Calculated properties

## InSb (110) surface, otherwise clean, reaction AsH3(g) + CH3* → AsH2* + CH4(g) (exchange with a surface group; the molecule's H atom bonds to the surface group's C atom, and the rest of the molecule stays on the surface) at a surface In atom, with an H-terminated Sb neighbour, 1.80 nm² supercell
transition-state theory on ωB97M-V//r2SCAN+rVV10 results
remark: not checked against measurements
log10 of the rate of crossing the barrier in s⁻¹ (from the gas at 1 Torr, per free site, 300 °C): -4.1
log10 of the rate of crossing the barrier in s⁻¹ (from the gas at 1 Torr, per free site, 400 °C): -3.2
log10 of the rate of crossing the barrier in s⁻¹ (from the gas at 1 Torr, per free site, 500 °C): -2.5
log10 of the rate constant of crossing the barrier in s⁻¹ (from the adsorbed state, 300 °C): 1.0
log10 of the rate constant of crossing the barrier in s⁻¹ (from the adsorbed state, 400 °C): 2.5
log10 of the rate constant of crossing the barrier in s⁻¹ (from the adsorbed state, 500 °C): 3.7

## amorphous-phase SiO₂, θ(F) = 4.1 nm⁻², ligand transfer F* + NbCl5 → Cl* + NbFCl4, which hands Cl to a top Si atom (originally bonded to 3 O and 1 F), 1.45 nm^2 surface supercell
transition-state theory on ωB97M-V//r2SCAN+rVV10 results
remark: r2SCAN+rVV10 missed its lab check on barriers; one patch of a glass that a learned potential made; the surface is metastable, as it has a lower form
log10 of the rate of crossing the barrier in s⁻¹ (from the gas at 1 Torr, per free site, 150 °C): -7.7
log10 of the rate of crossing the barrier in s⁻¹ (from the gas at 1 Torr, per free site, 250 °C): -6.3
log10 of the rate of crossing the barrier in s⁻¹ (from the gas at 1 Torr, per free site, 350 °C): -5.3
log10 of the rate constant of crossing the barrier in s⁻¹ (from the adsorbed state, 150 °C): -3.6
log10 of the rate constant of crossing the barrier in s⁻¹ (from the adsorbed state, 250 °C): -0.7
log10 of the rate constant of crossing the barrier in s⁻¹ (from the adsorbed state, 350 °C): 1.3

## dimerized Ge(100)-(2×1) with one terminal Ge-F bond per dimer atom, etch step F2(g) → F (on a further Ge and a further Ge) + F (on the site's neighbour Ge), with the surface's Ge-Ge parted (the first reaction of F2 near the Ge-Ge back bond of (*Ge)2(*GeF)GeF), supercell cross-section 1.28 nm²
transition-state theory on r2SCAN+rVV10 results
remark: this method missed its lab check on barriers; another bond may react more easily
log10 of the rate of crossing the barrier in s⁻¹ (from the gas at 1 Torr, per free site, 600 °C): 4.5

## Si(100)(2×1)-Cl, one Cl atop each dimer atom, etch step (*Si)2(*SiCl)SiCl + Cl(g) → (*Si)(*SiCl)SiCl2 + *Si• (Cl• breaking the Si-Si back bond; biaxially strained by +2%), 1.23 nm^2 surface supercell
transition-state theory on HSE06-D3(BJ)//r2SCAN+rVV10 with a ωB97M-V cluster correction results
remark: r2SCAN+rVV10 missed its lab check on barriers; a barrierless path may exist; semilocal DFT tends to lower or remove radicals' barriers; the saddle may be that of another motion; without the halogen atom's spin-orbit coupling
log10 of the rate of crossing the barrier in s⁻¹ (from the gas at 1 Torr, per free site, 25 °C): 5.0
log10 of the rate of crossing the barrier in s⁻¹ (from the gas at 1 Torr, per free site, 250 °C): 4.6
log10 of the rate of crossing the barrier in s⁻¹ (from the gas at 1 Torr, per free site, 600 °C): 4.4

## Cl-terminated Si₀.₅Ge₀.₅(100)-(2×1) with one Cl per dimer atom, etch step (*Si)2SiCl2 + HCl(g) → (*Si)SiCl3 + *SiH (HCl breaking the Si-Si back bond; once the site has reacted with 1 HCl), target Si starting with two Si–Cl bonds (2.06, 2.07 Å) and two Si–Si bonds (2.36, 2.38 Å), 2.38 Å bond severed, in-plane cell area 1.22 nm²
transition-state theory on HSE06-D3(BJ)//r2SCAN+rVV10 with a ωB97M-V cluster correction results
remark: r2SCAN+rVV10 missed its lab check on barriers; includes the strain of a crowded layer; one random arrangement of the alloy; other bonds change too
log10 of the rate of crossing the barrier in s⁻¹ (from the gas at 1 Torr, per free site, 25 °C): -28.7
log10 of the rate of crossing the barrier in s⁻¹ (from the gas at 1 Torr, per free site, 250 °C): -15.4
log10 of the rate of crossing the barrier in s⁻¹ (from the gas at 1 Torr, per free site, 600 °C): -8.1
log10 of the rate constant of crossing the barrier in s⁻¹ (from the adsorbed state, 25 °C): -23.1
log10 of the rate constant of crossing the barrier in s⁻¹ (from the adsorbed state, 250 °C): -8.9

## CoCl₂(101̄4) facet, ligand transfer Cl* + CF3COOH → CF3COO* + HCl, which hands CF3COO to a top Co atom (originally bonded to 5 Cl), 1.49 nm^2 surface supercell
transition-state theory on HSE06-D3(BJ)//r2SCAN+rVV10 results
remark: r2SCAN+rVV10 missed its lab check on barriers; a lower path may exist; the products lie above the transition state
log10 of the rate of crossing the barrier in s⁻¹ (from the gas at 1 Torr, per free site, 150 °C): -2.0
log10 of the rate of crossing the barrier in s⁻¹ (from the gas at 1 Torr, per free site, 250 °C): -1.6
log10 of the rate of crossing the barrier in s⁻¹ (from the gas at 1 Torr, per free site, 350 °C): -1.4
log10 of the rate constant of crossing the barrier in s⁻¹ (from the adsorbed state, 150 °C): 2.2
log10 of the rate constant of crossing the barrier in s⁻¹ (from the adsorbed state, 250 °C): 4.1
log10 of the rate constant of crossing the barrier in s⁻¹ (from the adsorbed state, 350 °C): 5.5

## hydroxylated bixbyite In₂O₃(111) (3.4 bridging OH nm⁻²), reaction O-H* + SnI4 → O-SnI3* + HI (first ligand exchange), periodic surface cell, 1.78 nm²
transition-state theory on rev-vdW-DF2//r2SCAN+rVV10 results
remark: r2SCAN+rVV10 missed its lab check on barriers; a lower path may exist; the products lie above the transition state; the saddle may be that of another motion
log10 of the rate of crossing the barrier in s⁻¹ (from the gas at 1 Torr, per free site, 200 °C): 0.5
log10 of the rate of crossing the barrier in s⁻¹ (from the gas at 1 Torr, per free site, 300 °C): 0.6
log10 of the rate of crossing the barrier in s⁻¹ (from the gas at 1 Torr, per free site, 400 °C): 0.7
log10 of the rate constant of crossing the barrier in s⁻¹ (from the adsorbed state, 100 °C): -2.5
log10 of the rate constant of crossing the barrier in s⁻¹ (from the adsorbed state, 200 °C): 1.0
log10 of the rate constant of crossing the barrier in s⁻¹ (from the adsorbed state, 300 °C): 3.3

## GaAs (110) surface, otherwise clean, reaction PH3(g) + Cl* → PH2* + HCl(g) (exchange with a surface group; the molecule's H atom bonds to the surface group's Cl atom, and the rest of the molecule stays on the surface) at a surface Ga atom, with an H-terminated As neighbour, 1.35 nm² supercell
transition-state theory on ωB97M-V//r2SCAN+rVV10 results
remark: not checked against measurements; a lower path may exist; the barrier may be largely the molecule's release from another site; the products lie above the transition state
log10 of the rate of crossing the barrier in s⁻¹ (from the gas at 1 Torr, per free site, 400 °C): -4.3
log10 of the rate of crossing the barrier in s⁻¹ (from the gas at 1 Torr, per free site, 550 °C): -3.0
log10 of the rate of crossing the barrier in s⁻¹ (from the gas at 1 Torr, per free site, 700 °C): -2.1
log10 of the rate constant of crossing the barrier in s⁻¹ (from the adsorbed state, 400 °C): -0.9
log10 of the rate constant of crossing the barrier in s⁻¹ (from the adsorbed state, 550 °C): 1.6
log10 of the rate constant of crossing the barrier in s⁻¹ (from the adsorbed state, 700 °C): 3.3

## amorphous Si₂N₂O surface with 1.7 NH₂/nm², 3.4 OH/nm² and 3.4 NH/nm², etch step (*N)(*O)2Si(NH2) + HF(g) → (*N)(*O)2SiF + NH3(g) (HF replacing NH2, with a neighbouring group of the surface as the proton's relay), Si site with initial bond lengths Si-O 1.63, 1.64 Å and Si-N 1.71, 1.72 Å, breaking the 1.71 Å bond, 1.18 nm² cell
transition-state theory on RPBE//r2SCAN+rVV10 results
remark: r2SCAN+rVV10 missed its lab check on barriers; its edge-sharing tetrahedra may be unusually reactive; one patch of a glass that a learned potential made; one site of one small amorphous model; the surface is metastable, as it has a lower form
log10 of the rate of crossing the barrier in s⁻¹ (from the gas at 1 Torr, per free site, 250 °C): -3.7
log10 of the rate of crossing the barrier in s⁻¹ (from the gas at 1 Torr, per free site, 600 °C): -2.0
log10 of the rate constant of crossing the barrier in s⁻¹ (from the adsorbed state, 25 °C): -5.9
log10 of the rate constant of crossing the barrier in s⁻¹ (from the adsorbed state, 250 °C): 1.5
log10 of the rate constant of crossing the barrier in s⁻¹ (from the adsorbed state, 600 °C): 5.4

## aminated monoclinic HfO2(001), with 3.8 bridging NH2 and 3.8 bridging OH per nm², reaction N-H* + ZnEt2 → N-ZnEt* + C2H6 (first ligand exchange), slab area 1.06 nm² per cell
transition-state theory on HSE06-D3(BJ)//r2SCAN+rVV10 results
remark: r2SCAN+rVV10 missed its lab check on barriers
log10 of the rate of crossing the barrier in s⁻¹ (from the gas at 1 Torr, per free site, 200 °C): -1.6
log10 of the rate of crossing the barrier in s⁻¹ (from the gas at 1 Torr, per free site, 300 °C): -1.1
log10 of the rate of crossing the barrier in s⁻¹ (from the gas at 1 Torr, per free site, 400 °C): -0.7
log10 of the rate constant of crossing the barrier in s⁻¹ (from the adsorbed state, 100 °C): -4.7
log10 of the rate constant of crossing the barrier in s⁻¹ (from the adsorbed state, 200 °C): -0.8
log10 of the rate constant of crossing the barrier in s⁻¹ (from the adsorbed state, 300 °C): 1.7

## 4H-SiC(112̄0) (rest of the surface covered with H), reaction SiCl3CH3(g) → SiCl2CH3* + Cl* (dissociative adsorption; SiCl2CH3 goes to the C atom and Cl to the Si atom) at two bonded surface atoms (bare Si and bare C), slab area 1.07 nm² per cell
transition-state theory on rev-vdW-DF2//r2SCAN+rVV10 results
remark: r2SCAN+rVV10 missed its lab check on barriers
log10 of the rate of crossing the barrier in s⁻¹ (from the gas at 1 Torr, per free site, 1100 °C): 0.9
log10 of the rate of crossing the barrier in s⁻¹ (from the gas at 1 Torr, per free site, 1350 °C): 0.9
log10 of the rate of crossing the barrier in s⁻¹ (from the gas at 1 Torr, per free site, 1600 °C): 0.9
log10 of the rate constant of crossing the barrier in s⁻¹ (from the adsorbed state, 1100 °C): 9.7
log10 of the rate constant of crossing the barrier in s⁻¹ (from the adsorbed state, 1350 °C): 10.0
log10 of the rate constant of crossing the barrier in s⁻¹ (from the adsorbed state, 1600 °C): 10.2

## unpassivated, adsorbate-free Ge(001) surface, 2×1, reaction SiHCl3(g) → SiCl3* + H* (dissociative adsorption; SiCl3 goes to the Sn atom and H to the Ge atom) at the two atoms of one dimer (bare Ge and bare Sn), periodic surface cell, 2.56 nm²
transition-state theory on rev-vdW-DF2//r2SCAN+rVV10 results
remark: r2SCAN+rVV10 missed its lab check on barriers
log10 of the rate of crossing the barrier in s⁻¹ (from the gas at 1 Torr, per free site, 300 °C): -3.2
log10 of the rate of crossing the barrier in s⁻¹ (from the gas at 1 Torr, per free site, 400 °C): -2.5
log10 of the rate of crossing the barrier in s⁻¹ (from the gas at 1 Torr, per free site, 500 °C): -2.0
log10 of the rate constant of crossing the barrier in s⁻¹ (from the adsorbed state, 300 °C): 4.9
log10 of the rate constant of crossing the barrier in s⁻¹ (from the adsorbed state, 400 °C): 5.9
log10 of the rate constant of crossing the barrier in s⁻¹ (from the adsorbed state, 500 °C): 6.7

## H-terminated (110) face of diamond, reaction CH3(g) + H* → CH4(g) (abstraction by a radical) at a surface C atom, periodic surface cell, 1.07 nm²
transition-state theory on ωB97M-V//r2SCAN+rVV10 results
remark: r2SCAN+rVV10 missed its lab check on barriers
log10 of the rate of crossing the barrier in s⁻¹ (from the gas at 1 Torr, per free site, 700 °C): 1.8
log10 of the rate of crossing the barrier in s⁻¹ (from the gas at 1 Torr, per free site, 900 °C): 2.3
log10 of the rate of crossing the barrier in s⁻¹ (from the gas at 1 Torr, per free site, 1100 °C): 2.6

## β-Si3N4(0001) with 6.0 F and 6.0 NH per nm², ligand transfer F* + AlCl2(CH3) → Cl* + AlFCl(CH3), which hands Cl to a top Si atom (originally bonded to 3 N and 1 F), 1.50 nm² cell
transition-state theory on r2SCAN+rVV10 results
remark: this method missed its lab check on barriers; a higher saddle may lie on the way; a lower path may exist
log10 of the rate of crossing the barrier in s⁻¹ (from the gas at 1 Torr, per free site, 150 °C): -7.5
log10 of the rate of crossing the barrier in s⁻¹ (from the gas at 1 Torr, per free site, 250 °C): -6.1
log10 of the rate of crossing the barrier in s⁻¹ (from the gas at 1 Torr, per free site, 350 °C): -5.1
log10 of the rate constant of crossing the barrier in s⁻¹ (from the adsorbed state, 150 °C): -5.4
log10 of the rate constant of crossing the barrier in s⁻¹ (from the adsorbed state, 250 °C): -2.0
log10 of the rate constant of crossing the barrier in s⁻¹ (from the adsorbed state, 350 °C): 0.3

## bare AlSb(110) surface, reaction H2S(g) → SH* + H* (dissociative adsorption; SH goes to the Al atom and H to the Sb atom) at two bonded surface atoms (bare Al and bare Sb), periodic surface cell, 1.61 nm²
transition-state theory on rev-vdW-DF2//r2SCAN+rVV10 results
remark: r2SCAN+rVV10 missed its lab check on barriers
log10 of the rate of crossing the barrier in s⁻¹ (from the gas at 1 Torr, per free site, 400 °C): 3.1
log10 of the rate of crossing the barrier in s⁻¹ (from the gas at 1 Torr, per free site, 550 °C): 3.1
log10 of the rate of crossing the barrier in s⁻¹ (from the gas at 1 Torr, per free site, 700 °C): 3.0
log10 of the rate constant of crossing the barrier in s⁻¹ (from the adsorbed state, 400 °C): 7.7
log10 of the rate constant of crossing the barrier in s⁻¹ (from the adsorbed state, 550 °C): 8.7
log10 of the rate constant of crossing the barrier in s⁻¹ (from the adsorbed state, 700 °C): 9.4

## GaSb (110) surface, otherwise clean, reaction H2(g) + Cl* → H* + HCl(g) (exchange with a surface group; the molecule's H atom bonds to the surface group's Cl atom, and the rest of the molecule stays on the surface) at a surface Ga atom, with an H-terminated Sb neighbour, 1.58 nm² supercell
transition-state theory on RPBE//r2SCAN+rVV10 results
remark: not checked against measurements
log10 of the rate of crossing the barrier in s⁻¹ (from the gas at 1 Torr, per free site, 400 °C): -4.7
log10 of the rate of crossing the barrier in s⁻¹ (from the gas at 1 Torr, per free site, 550 °C): -3.2
log10 of the rate of crossing the barrier in s⁻¹ (from the gas at 1 Torr, per free site, 700 °C): -2.2